DFT results

BI3 [P63/m] / the Bethe-Salpeter equation for an X-ray absorption spectrum (on r²SCAN's bands) / BSE absorption cross-section at the first B K-edge peak 8.00 Mb